r2SCAN gives YZr3N4 (#65) an E_form of -1.94 eV atom⁻¹.
r2SCAN+rVV10 predicts that the (01-18) surface of NaSn2As2 (R-3m) has a workfunction of 4.41 eV.
Meep, on r2SCAN predicts that V12AuGa3 (Pmmm) has a wire-grid PER at 193 nm of 18.2 dB and a 193 nm transmittance as a wire-grid polarizer of 29 %.
r2SCAN gives the (311) surface plane of Sr4Nb5O15 (#12) a γ_surf of 1.33 J/m².
strained cells' stresses (r2SCAN) predicts that Sr2GeO4 (P21/c) has a longitudinal elastic modulus (AMSET input) of 145 GPa.
r2SCAN predicts that KIr2O6 (#162) has a modulus of elasticity in shear of 24 GPa and a Young's modulus E of 64 GPa.
r2SCAN+rVV10 predicts that AuTl2Bi (#63) has an E_form of 0.03 eV atom⁻¹.
r2SCAN predicts that the (20-21) surface of NiAs-type IrSn (P63/mmc) has a workfunction of 4.44 eV.